DFT results

Compound, Space group, System, measured, Theory, Remark, Electron effective mass [m_e]
La2SiO5, C2/c, "(001) biaxial strain, ε = +3%", -, HSE06, -, 0.65
scheelite-type YVO4, -, "(100) biaxial strain, ε = -2.4%", -, OFR2, doubtful, 1.98
CsVCl6, F-43m, -, -, r2SCAN, doubtful, 2.81
AuS2Cl, C2221, "ε_[100] = +1%, uniaxial", -, PBEsol+D3, -, 0.44
BaAlCuS3, Cmcm, -, -, PBEsol, -, 0.29
LiNO3, R-3c, "ε_[1-100] = +0.5%, uniaxial", -, SCAN, doubtful, 3.93
Hg2PbTe3, Cmc21, -, -, r2SCAN, -, 0.50
Mg2InVO6, R3, -, -, HSE06, -, 1.27
MgB2GeN4, I-42m, -, -, LDA, -, 0.59
Mg2CdZnO4, P3m1, "+2.4% biaxial strain in the (0001) plane, other dimensions held", -, vdW-DF-cx, doubtful: the differences between the cells may be largely numerical noise or rounding, 0.23
Fr2NiH4, I4/mmm, in the unit cell of Fr2PtH4, -, HSE06, -, 0.57
vacancy-ordered double perovskite Rb2SnCl6, -, -, -, r2SCAN, -, 0.52
NaSnBr3, P1, -, -, rev-vdW-DF2, -, 0.54
CdSe, R3m, -, CdSe (phase not stated): electron mass = 0.13 m_e (4 K), N12, -, 0.06
SrBaO4, C2/m, -, -, mBJ, -, 0.70
Be2CdSe3, Cc, -, -, PBEsol, -, 0.19
GaAl4PAs4, R3m, sheared by +2.25% between the [1-100] and [11-20] axes, -, PBEsol, doubtful, 0.34
ilmenite-type ZnTiO3, R-3, "ε = +1% along [0001], all other strain components zero", -, PBEsol, doubtful, 3.09
SnPb2TeO4Br2, Amm2, +1.2% biaxial strain in the (100) plane, -, r2SCAN+SOC, -, 0.36
BaTl2Se2O8, R-3m, sheared by +5.4% between the [0001] and [11-20] axes, -, r2SCAN, -, 0.62
Sn3Pb5O8, I4mm, -, -, HSE06, -, 0.33
In2SeS, P21/m, -, -, HSE06+D3(BJ), -, 0.15
C8H2F4O4, C2/m, at 4.5 GPa, -, LDA, doubtful, 3.12
Cs2InF5, P4/mmm, -, -, vdW-DF2, -, 0.61